Computed values

HISS run on O-vacancy defect near the interface of an amorphous Al2O3 film on amorphous SiO2, d = 2.6 Å into a-Al2O3 from interface 1, 3 Al nearest neighbors, EF − EV(a-Al2O3) = 0, O2-molecule chemical potential (remark: one site in one model; not converged with the cell's size; not checked against measurements) finished: ΔEf, charge state -2 = 18.91 eV
RPBE//rev-vdW-DF2 run on CCHCH2CC/Ru(0001) adsorption system (remark: the same calculation in rev-vdW-DF2 missed its lab check) finished: E_form using CH4 gas and H2 gas as references = 6.40 eV
optB88-vdW//rev-vdW-DF2 run on Mo adatom bearing a cyclic CCHCHCHCH ligand on Mo(110) (remark: the same calculation in rev-vdW-DF2 missed its lab check) finished: ΔEf (vs. Mo(s), CH4(g), H2(g)) = 5.11 eV
HSE06 hybrid DFT run on an interstitial N2 molecule in amorphous InGaZnO4 (cooled at 270 K/ps), at a site beside a void where it rests at charge 0 as an N2 molecule, with N bonded to no metal, and N bonded to no metal, Fermi level at the conduction band minimum, against N2 gas (remark: a learned potential made the glass; not checked against measurements; without dispersion; one site in one model) finished: ΔEf (charge 0) = 1.11 eV
optB88-vdW//rev-vdW-DF2 run on SiH2OC(CH3)(CHC(CH3)(O))* on mixed Co/Si-terminated CoSi(100) (remark: the same calculation in rev-vdW-DF2 missed its lab check) finished: ΔE_form (ref. CH4(g), H2O(g), SiH4(g), H2(g)) = 2.07 eV
rev-vdW-DF2 run on CH3CH2CH2CH/Rh(211) adsorption system (remark: this method missed its lab check) finished: E_form using CH4 gas and H2 gas as references = 2.00 eV
optB88-vdW//rev-vdW-DF2 run on adsorbed Mo(CO)3 on β-phase Mo2N(001) with a mixed Mo–N termination (remark: the same calculation in rev-vdW-DF2 missed its lab check; some starts fell apart, so it may be short-lived) finished: formation energy taking Mo(s), CH4(g), H2O(g) and H2(g) as the reference states = 3.66 eV
HSE06 (relaxed in HSE06) run on interstitial O2 molecule in 3:1:2 amorphous In-Ga-Zn oxide (ratio In:Ga:Zn), void-adjacent site where it sits as triplet O2 in charge state 0, neither O bonded to a metal, EF at the CBM, relative to O2 gas (remark: a learned potential made the glass; not checked against measurements, and a related check on crystals missed; without dispersion; one site in one model) finished: ΔEf (charge 0) = 0.77 eV, ΔEf (charge -1) = 0.47 eV, ΔEf (charge -2) = 0.65 eV